With DFT (PBEsol), we obtain for the tin carbide Sn<sub>5</sub>C (Fmmm, no. 69) a cell volume per atom of 29.7 Å^3/atom. With r2SCAN meta-GGA, we obtain for Ge<sub>3</sub>Si<sub>2</sub>C<sub>3</sub> (Fmm2, no. 42) a cell volume per atom of 13.4 Å^3/atom.